Computed values

Q: What does r2SCAN meta-GGA give for TaWMo4Al2 in #166?
A: The V/N is 15.7 A^3/atom.

Task: estimate the r2SCAN meta-GGA result for MgCdHg2S4 in I-42m.
Answer: V/N 25.1 A^3/atom

Q: What does r2SCAN meta-GGA give for MoWPd4 in Pmmn?
A: The V/N is 14.9 A^3/atom.

Q: What does SevenNet-0 (machine-learned potential) give for V2PdAu5 in #139?
A: The V/N is 16.9 A^3/atom.

Task: estimate the r2SCAN meta-GGA result for Na2LiCoH6 in #225.
Answer: V/N 8.5 A^3/atom

Task: estimate the r2SCAN+D3(BJ) result for SiSbSe3 in #148.
Answer: V/N 26.3 A^3/atom

Task: estimate the r2SCAN meta-GGA result for Co2AuCuN in P4/mmm.
Answer: V/N 11.5 A^3/atom

Q: What does DFT (PBEsol) give for SrCaY4O8 in #38?
A: The V/N is 14.2 A^3/atom.

Task: estimate the r2SCAN+rVV10 result for ZrFe4Si2 in #136.
Answer: V/N 13.2 A^3/atom

Q: What does DFT (PBEsol) give for Sn4SSe2Te in #99?
A: The V/N is 27.2 A^3/atom.

Q: What does PET-OMAD-S (machine-learned potential) give for InGa2BP4 in #6?
A: The V/N is 18.8 A^3/atom.

Task: estimate the r2SCAN+rVV10 result for Sc6Rh5Ge in #71.
Answer: V/N 16.8 A^3/atom

Q: What does SevenNet-l3i5 (machine-learned potential) give for La2Pt2GaGe5 in #38?
A: The V/N is 20.7 A^3/atom.

Task: estimate the MACE-MPA-0 (machine-learned potential) result for WNi3Zn2 in #123.
Answer: V/N 12.5 A^3/atom

Task: estimate the SevenNet-l3i5 (machine-learned potential) result for YC (yttrium monocarbide) in #12.
Answer: V/N 18.5 A^3/atom

Q: What does r2SCAN meta-GGA give for Cu3Sb (copper(I) antimonide) in #166?
A: The V/N is 14.4 A^3/atom.

Task: estimate the PET-OMat-S (machine-learned potential) result for ZrTiNi2InSb in #43.
Answer: V/N 18.5 A^3/atom

Q: What does r2SCAN meta-GGA give for SrSn5 in Immm?
A: The V/N is 29.5 A^3/atom.

Q: What does vdW-DF3-opt1 give for RuBC in #38?
A: The V/N is 9.0 A^3/atom.

Task: estimate the optPBE-vdW result for ordered Ta0.5Nb0.5S2 in #6.
Answer: V/N 20.3 A^3/atom

Task: estimate the r2SCAN meta-GGA result for Hf3Cu5 in P4/mmm.
Answer: V/N 15.2 A^3/atom

Task: estimate the r2SCAN+D3(BJ) result for Ti2PSe2 in #166.
Answer: V/N 18.9 A^3/atom

Task: estimate the DFT (PBEsol) result for CaRu2C2 in #139.
Answer: V/N 13.9 A^3/atom

Task: estimate the MACE-MPA-0 (machine-learned potential) result for FeZn2 in #141.
Answer: V/N 13.3 A^3/atom

Q: What does PET-MAD-S 1.6 (machine-learned potential) give for Hg6ZnCd5Se4Te8 in #42?
A: The V/N is 32.6 A^3/atom.

Task: estimate the DFT (PBEsol) result for In3Ga3P4Sb2 in Cm.
Answer: V/N 25.3 A^3/atom

Q: What does r2SCAN meta-GGA give for LiZrCu4 in #216?
A: The V/N is 13.8 A^3/atom.

Q: What does PET-MAD-S 1.6+D3(BJ) (machine-learned potential) give for Zr4N4At3I in Fmm2?
A: The V/N is 24.9 A^3/atom.

Task: estimate the PET-OMat-S (machine-learned potential) result for SrPtGa2Si in #42.
Answer: V/N 20.3 A^3/atom

Q: What does HSE06 hybrid DFT give for SbVO4 in #60?
A: The V/N is 13.6 A^3/atom.

Q: What does MACE-MPA-0+D3(BJ) (machine-learned potential) give for Rb3K5Pd4S4Se4 in P1?
A: The V/N is 25.8 A^3/atom.

Task: estimate the r2SCAN meta-GGA result for Ba2HgP2 in Cmc21.
Answer: V/N 31.1 A^3/atom